DFT results

| Crystal | Space group | Case | Theory | Remark | Result |
|---|---|---|---|---|---|
| CdBi2PbO6 | R3 | phosphorus atom occupying an oxygen lattice site (site 1 of 2), 1 in every 24 substituted | HISS | - | calculated largest gap near EF 1.746 eV; calculated electronic gap between occupied and empty levels 1.746 eV; total spin magnetic moment of the cell 1 μ_B; maximum local spin moment 0.472 μ_B |
| Hf4InGaN2(11-20) slab | P-6m2 | 6.4 Å slab | optB88-vdW | - | DOS near EF (about ±0.2 eV) 0.493 states/eV per atom |
| MgZr2In | I4/mmm | - | PET-OMat-S (machine-learned potential) | - | atomic volume 22 Å3/atom |
| Y8GeAs4S3 | R-3m | neutral B interstitial, 32-atom cell | HISS | - | DOS near EF (about ±0.4 eV) 0.188 states/eV per atom |
| Pt5S2Se6Te2 | Cm | neutral Pt vacancy (next to 4 Se and 2 Te), 30-atom cell, from the pure elements | MACE-MPA-0 (machine-learned potential) | doubtful: it includes the strain energy of another functional's geometry | formation energy E_f 2.2 eV |
| Ca4Cu | Pm-3m | gold atom occupying a copper lattice site, 1 in every 8 substituted | r2SCAN+SOC | doubtful | DOS near EF (about ±0.4 eV) 0.971 states/eV per atom |
| Y6Al2N | Fm-3m | (111) surface, 16.4 Å film | r²SCAN | - | workfunction 3.5 eV |
| Pb8SSe6Te | Cmmm | chlorine atom occupying a selenium lattice site (site 2 of 2), 1 in every 12 substituted | r²SCAN | - | a 8.773 Å; b lattice parameter 24.82 Å; cell parameter along the c axis 4.387 Å; average bond length at the dopant site (6 nearest neighbors) 3.191 Å; relative variation of the volume per atom 0.375 % |
| SrIrBN | P4/nmm | oxygen atom occupying a nitrogen lattice site, 1 in every 8 substituted | HSE06 | - | substitution energy E_sub -4.2 eV |
| Ba3NiO4 | R-3c | manganese atom occupying a nickel lattice site, 1 in every 4 substituted | r²SCAN | - | total spin magnetic moment of the cell 11 μ_B |
| SrGaAlS4(101) slab | P4/nbm | 9.2 Å slab | LAK | - | calculated energy gap 3.1 eV |
| Ca2Zn3In(010) slab | Cm | 4.5 Å slab | PBEsol | - | E_surf 0.9 J m-2 |
| Te3SeO8 | C2 | - | PBEsol | doubtful | mean nearest-neighbour (NN) spacing 1.853 Å |
| Al3B2P5 | R3m | neutral B interstitial, 30-atom cell | r²SCAN | doubtful: the moment doesn't fit the electron count, so bands are partly filled on this k-mesh | total spin magnetic moment of the cell 0.627 μ_B; maximum local spin moment 0.101 μ_B |
| B5N3P2 | Imm2 | silicon atom occupying a boron lattice site (next to 4 N), 1 in every 35 substituted | PBEsol | - | substitution energy E_sub 1.4 eV |
| In3Ga3Al2P2As6 | C2 | - | TM | doubtful: it includes the strain energy of another functional's geometry | energy relative to the composition-weighted average of In3AlPAs3 and Ga3AlPAs3 in their Pmm2 forms 5.236 meV atom⁻¹ |